When the reaction [C2H3O2]* + HfCpCl3 → Cl* + [C2H3O2]Hf(C5H5)Cl2 (HfCpCl3 = trichloro(cyclopentadienyl)hafnium) at a full inhibitor layer of acetic acid (bound by AcOH + NH2* → C2H3O2* + NH3; 4.3 per nm²), less one molecule per cell, on non-crystalline Si$_3$N$_4$ with 4.3 surface NH$_2$ and 4.3 surface NH per square nanometer (10 Pa gas pressure, 1.16 nm² cell) is calculated with transition-state theory on r2SCAN+rVV10 (remark: not checked against measurements; its edge-sharing tetrahedra may be unusually reactive; one patch of a glass that a learned potential made; the slab has a lower form; with estimated vibrations), the log10 of the net rate per site in s⁻¹, ignoring competing reactions (150 °C) is -12.4, the log10 of the net rate per site in s⁻¹, ignoring competing reactions (250 °C) is -8.9 and the log10 of the net rate per site in s⁻¹, ignoring competing reactions (350 °C) is -7.9. When the reaction O-H* + HfCl4 → O-HfCl3* + HCl at a full inhibitor layer of butyl(dimethylamino)dimethylsilane (bound by SiMe2(nBu)(NMe2) + H* → SiC6H15* + C2H7N; 2.1 per nm²), less one molecule per cell, on amorphous SiO$_2$ with 4.1 OH per 100 Å² of surface (10 Pa gas pressure, 1.45 nm² cell) is calculated with transition-state theory on optB88-vdW//r2SCAN+rVV10 (remark: not checked against measurements; one patch of a glass that a learned potential made; the slab has a lower form; with estimated vibrations), the log10 of the net rate per site in s⁻¹, ignoring competing reactions (150 °C) is 4.1, the log10 of the net rate per site in s⁻¹, ignoring competing reactions (250 °C) is 3.9 and the log10 of the net rate per site in s⁻¹, ignoring competing reactions (350 °C) is 3.4.